DFT results

compound	symmetry	theory	result
Ti$_3$Cu$_4$Sn$_4$	I$\bar{4}$2m	r²SCAN, harmonic	softest optical mode frequency at the Γ point (r2SCAN, negative for an unstable mode) 59 1/cm; highest q = 0 phonon frequency from the analytic part of the r2SCAN dynamical matrix 266 1/cm; lowest phonon frequency at cell-doubling wave vectors from r2SCAN (negative values denote imaginary modes) 37 1/cm; r²SCAN minimum phonon frequency (negative if imaginary, otherwise set to 0) 0 1/cm; ω$_{max}$ (r2SCAN) 267 1/cm; phonon DOS centroid (r2SCAN) 174 1/cm
Ti$_8$CdB$_{14}$Sb	P3m1	DFT (r2SCAN)	rigidity modulus 143 GPa; Young's modulus 342 GPa
CuMg$_{30}$BSe$_{32}$	Cm	HSEsol	net spin moment 0.00 μB/atom
TaRh$_2$(001) surface	Pnma	RPBE	RPBE ΔE$_{ads}$(*H) -0.36 eV; RPBE ΔE$_{ads}$(*S) -1.77 eV; DFT-RPBE ΔΔE_ads(H − S) 1.41 eV